bixbyite diindium trioxide, complex formed by F replacing O and an In vacancy, In site type: 6 × O at mean 2.19 Å, spin polarization 1 μB at q = -1 and 0 μB at q = -2 / DD-r2SCAN (remark: one charge is never the lowest (negative U); such barriers missed their lab check, and real ones can be far lower) / classical capture barrier from the configuration-coordinate curves (electron capture at charge -1): 0.00 eV / Marcus capture barrier (electron capture at charge -1): 0.00 eV
Hf0.75Zr0.25O2 (polar orthorhombic Pca2₁) doped with Mg on 3.12% of the cation sublattice and charge-balanced by vacancies on 1.56% of O sites, zero stress, one Hf23Zr8MgO63 SQS supercell, best unconstrained minimum-energy path found for switching 32 f.u. / HSE06 on r2SCAN+rVV10 geometries (remark: not checked against measurements) / switching barrier: 62.9 meV per formula unit
cleavage of SiH2Cl2* into SiH2Cl* and Cl* on the (100) face of Co/Si-terminated CoSi predosed with 0.6 iPr-dad per square nanometre, 1.56 nm² cell, iPr-dad: 1,4-diisopropyl-1,4-diazabutadiene / optB88-vdW//rev-vdW-DF2 (remark: not checked against measurements; an adsorbed state may be short-lived) / reaction energy (each species adsorbed separately): -0.13 eV
Si3H8(a) → SiH3SiH2(a) + SiH3(a) on Si-terminated NbSi2(10-12) with 7.8 adsorbed CH3O per nm², in-plane cell area 1.53 nm² / optB88-vdW//rev-vdW-DF2 (remark: the same calculation in rev-vdW-DF2 missed its lab check on clean surfaces' barriers; the surface itself rearranges; only an estimate, as no saddle converged) / energy of the transition state relative to the gas-phase reactant: 2.06 eV
H interstitial in 3:1:2 (In:Hf:Zn) amorphous In-Hf-Zn oxide, q = -1, d(H–Zn) = 1.70 Å, 1.74 Å, d_min(H···O) = 2.59 Å / DFT-r2SCAN (remark: a learned potential made the glass; this method's wavenumbers just missed their lab check) / highest harmonic wavenumber of H: 1423 cm-1 / Bader charge of H: -0.48 e
gaseous ZrCl4(NH3), name: amminetetrachlorozirconium / binary-encounter-Bethe (BEB) theory on G0W0 levels//ωB97X-D3(BJ) (remark: not checked against measurements) / total electron-impact ionization cross section at 100 eV: 20.4 Å² / total electron-impact ionization cross section at 200 eV: 15.8 Å² / total electron-impact ionization cross section at 500 eV: 9.08 Å² / total electron-impact ionization cross section at 1000 eV: 5.46 Å²
a-Ga-Zn-O (cation ratio Ga:Zn = 1:1), O atom (neighbours Ga at 1.88 Å (which has 4 O), Ga at 1.88 Å (4 O), Ga at 1.89 Å (4 O); 2.84 Å from the defect) at an O vacancy holding one H (charge +1; as H on metal; the missing O was bonded to 1 Ga and 3 Zn; nearest metals Zn at 2.0 Å, Zn at 2.0 Å, Ga at 2.1 Å, Zn at 2.1 Å and Ga at 3.2 Å) / HSE06 ΔSCF on r2SCAN geometries (remark: not checked against measurements; a learned potential made the glass; without the cell's charged background, about 0.2 eV higher per unit of positive charge) / core-level O 1s binding-energy shift (relative to its element's mean in the defect-free film): 0.59 eV
amorphous In-Ga-Zn-O (In:Ga:Zn = 1:3:2), O atom (bonded to 1 In, 1 Ga and 2 Zn at 1.83 to 2.15 Å), defect-free, melt-quenched sample 6 / HSE06 on r2SCAN geometries (remark: such values missed their lab check; a learned potential made the glass) / quadrupole coupling C_Q of ¹⁷O: -2.76 MHz
isolated Se atom on free-standing pristine single-layer 1H-WSe2 / HSE06-D3(BJ) on r2SCAN+rVV10 geometries (remark: r2SCAN+rVV10 missed the one such barrier measured; bonds of the sheet break open; new bonds form within the sheet; the top is a crossing of two spin states, not a saddle; changing places with one of the sheet's atoms may be far easier; partly strain, at r2SCAN+rVV10's lattice constant) / energy relative to the free atom (at the transition state for passing through): 3.65 eV
gas-phase dissociative electron attachment e⁻ + NiF(iPr-amd) → NiF + iPr-amd⁻, iPr-amd: N,N'-diisopropylacetamidinato / r2SCAN-D4//ωB97X-D3(BJ) (remark: not checked against measurements; an electronic state is unsure) / thermochemical threshold energy at 0 K: 2.33 eV
a-Ga-Zn-O (cation ratio Ga:Zn = 1:2), Zn atom (bonded to 4 O; 2.49 Å from the defect) at an O vacancy (charge +2; the missing O was bonded to 1 Ga and 3 Zn; nearest metals Zn at 2.1 Å, Ga at 2.3 Å, Zn at 2.5 Å, Zn at 2.7 Å and Zn at 2.9 Å) / HSE06 on r2SCAN geometries (remark: such values missed their lab check; a learned potential made the glass; includes a lasting rearrangement of the glass) / quadrupole coupling C_Q of ⁶⁷Zn: 15.2 MHz
a-Ga-Zn-O (cation ratio Ga:Zn = 2:1), O atom (bonded to 1 Ga and 3 Zn; 3.44 Å from the defect) at interstitial H (charge +1; as a hydroxyl; nearest metals Ga at 2.3 Å, Zn at 2.6 Å, Zn at 2.6 Å, Ga at 3.1 Å and Zn at 3.1 Å) / DFT-r2SCAN (remark: not checked against measurements; a learned potential made the glass; without the cell's charged background, about 0.2 eV higher per unit of positive charge; with the core hole its sign may differ) / initial-state O 1s binding-energy shift (relative to its element's mean in the defect-free film): -0.68 eV / initial-state O 1s binding-energy shift (relative to the same atom without the defect): -0.01 eV
amorphous InGaZnO4 with a low mass density of 5.53 g cm⁻³, O atom (neighbours Ga at 1.82 Å (which has 4 O), Ga at 1.89 Å (4 O), Zn at 1.97 Å (4 O)), quenched sample no. 7, free of defects, convolved with a 1 eV broadening function, energies calibrated on the observed peak of ZnO / LAK with a full core hole on r2SCAN geometries (remark: such values missed their lab check; a learned potential made the glass) / onset of the O K-edge absorption (where the cross-section reaches 0.25 Mb): 532.65 eV / centroid of the O K-edge absorption (over 528 to 548 eV): 538.52 eV / peak energy of the O K-edge absorption (the only peak): 535.0 eV
bare GaN(10-10), ordered monolayer of the thiol C7H8S (R-SH → RS* + H*, R = benzyl, H* on a surface anion), 3.04 molecules per nm², 1 per cell / r2SCAN+rVV10 on rev-vdW-DF2 geometries (remark: not checked against measurements) / reaction energy per molecule (from the uncoated surface and the gas, negative if favourable): -3.28 eV
F-modified hydroxylated m-HfO2(-111) (2.3 terminal + 2.3 bridging OH/nm², 3.1 OH/nm² replaced by F), recoil ejection of HfF from the surface, whole HfF group kicked away from the surface along its normal, ligands shared with neighbours included, 6 Hf-O and 1 F-Hf surface bonds, Hf 2.66 Å below the topmost atom, 1.31 nm² slab cell at 0 K / DFT-r2SCAN (remark: not checked against measurements) / frozen-atom removal energy (to take neutral HfF far away with every atom frozen): 21.06 eV
Ru2Al3 (space group I4/mmm, no. 139), Mo replacing Al, energetically preferred site among the inequivalent ones / DFT-r2SCAN / Bader charge of Mo: 0.83 e / magnetic moment of Mo: 0 μB / relaxation volume: 2.9 Å³ / shortest Mo-Ru distance: 2.64 Å / shortest Mo-Al distance: 2.84 Å